Calculations on interstitial H in a-InGaZnO₄ at a reduced density of 4.75 g/cm³ (charge state 0, H bonded to In (2.30 Å), closest O 2.24 Å away from H) with r²SCAN (remark: a learned potential made the glass) yield a Bader charge of H of -0.08 e.